DFT results

Formula; Space group; Case; Theory; Remark; Electron affinity [eV]
InSb2Se(010) slab; P-1, no. 2; 13.9 Å film; DFT-LDA; -; 4.17
Al2BP2As(11-20) slab; P3m1, no. 156; 3.7 Å film; r2SCAN meta-GGA; -; 3.86
Al2MoO6; P42/mnm; (100) surface, 9.0 Å film; optB86b-vdW; -; 6.72
TiSnPtS6; R3, no. 146; two-dimensional structure, 2 layers; r2SCAN+D3(BJ); doubtful: the cells may differ in a second way, such as a distortion that only some of them made, so their differences needn't come from the stated change; 5.68
LaAgSeTe; R-3m; (11-20) surface, 11.8 Å film; HSE06 hybrid DFT; -; 2.69
Na4InBr5(100) slab; I4/m, no. 87; 19.2 Å film; r2SCAN meta-GGA; -; 1.71
MgF2(010) slab; Pbcn, no. 60; 8.3 Å film; WC; -; 1.69
Sc2Se3; Fddd; (010) surface, 10.7 Å film; HISS; -; 4.03
InAl3As2Sb2(11-20) slab; R3m, no. 160; 6.4 Å film; DFT-LDA; -; 4.92
RbBeI3(001) slab; C2/m, no. 12; 18.0 Å film; DFT-LDA; -; 2.29
GaI2(100) slab; C2, no. 5; 8.2 Å film; HSE06 hybrid DFT; -; 3.37
SnGe3; C2; (100) surface, 16.7 Å film, hydrogen-capped; BEEF-vdW; -; 4.29
HgZn3Se4(11-20) slab; P3m1, no. 156; 6.1 Å film; DFT (PBEsol); -; 4.00
Ag2Cr2TiSe6(10-10) slab; P-31m, no. 162; 10.8 Å film; r2SCAN meta-GGA; -; 5.07
NaHF2(001) slab; Pnnm, no. 58; 8.6 Å film; r2SCAN meta-GGA; -; 0.80
ZrSnS4(100) slab; P2_1, no. 4; 6.2 Å film; DFT (PBEsol); -; 5.20
Ge2SeTe(010) slab; Cm, no. 8; 8.1 Å film; vdW-DF3-opt2; -; 4.34
Pb3Sn2Se2Te3(100) slab; C2/m, no. 12; 12.8 Å film; rSCAN; -; 4.01
SrCuBi; P-6m2; (11-20) surface, 13.6 Å film; HSE06 hybrid DFT; doubtful; 3.21
GeO2(100) slab; C2/m, no. 12; 13.7 Å film; HSE06 hybrid DFT; -; 5.41
SrTcO3; -; (110)-oriented film, about 10 Å thick (on the ordered crystal's own axes); DFT (PBEsol); -; 3.19
Cu2SiTe3(010) slab; Cc, no. 9; 12.5 Å film; mBEEF; -; 5.13
MgCu2GeSe4(100) slab; I-42m, no. 121; 5.7 Å film; r2SCAN meta-GGA; -; 3.56
CsCl-type CsH(110) slab; -; 7.9 Å film; DFT (PBEsol); doubtful: the cell, or its vacuum, may be too small for this result; 0.72
Pb3SeTe2(010) slab; C2/c, no. 15; 20.2 Å film; HISS; -; 4.01
MgZn3S4(010) slab; Cm, no. 8; 3.8 Å film; r2SCAN meta-GGA; -; 2.89
KAgSe(100) slab; P4/nmm, no. 129; 17.8 Å film; TM; -; 3.07
ZrS2(001) slab; Fd-3m, no. 227; 12.9 Å film; HISS; -; 5.08
BaLaNiRuO6(100) slab; I-4, no. 82; 11.1 Å film; HSE06 hybrid DFT; -; 4.19
CsH2N; -; (110)-oriented film, about 10 Å thick (on the ordered crystal's own axes), with Li for the outermost H; DFT (PBEsol); -; 1.37
BiIn2SbTe6; Pm, no. 6; two-dimensional structure, 2 layers; EV93; doubtful; 4.07
AsSeCl; P63mc; sheet, 2 layers; DFT-LDA; doubtful; 6.15